{"formula": "V3SiC", "sg": "Cmcm", "case": "(110) surface, 5.8 Å film", "xc": "r²SCAN+rVV10", "work function Φ [eV]": 3.81}
{"formula": "Mn4Al3", "case": "(001)-oriented slab, slab thickness ca. 10 Å, Miller indices {100} in the underlying cubic lattice, In substitution at the outermost Al positions", "xc": "LDA", "remark": "doubtful", "work function Φ [eV]": 4.65}
{"formula": "YNi2B2C", "sg": "I4/mmm", "case": "(100) surface, 3.5 Å film", "xc": "PBEsol", "work function Φ [eV]": 4.40}
{"formula": "LaYPS", "sg": "R3m", "case": "(11-20) surface, 10.1 Å film", "xc": "PBEsol", "work function Φ [eV]": 2.82}